Calculated properties

We ran r²SCAN on rubidium orthoborate in P2_1/c, no. 14 and found that its volume per atom is 18.9 Å³/atom.
When Ti3RhTe5 in P6_3mc, no. 186 is calculated with r2SCAN+rVV10, the volume per atom is 23.6 Å³/atom.
When WMg3N4 in Pm, no. 6 is calculated with r²SCAN, the volume per atom is 12.9 Å³/atom.
When Li3B4N4 in Immm, no. 71 is calculated with r2SCAN+rVV10, the volume per atom is 8.6 Å³/atom.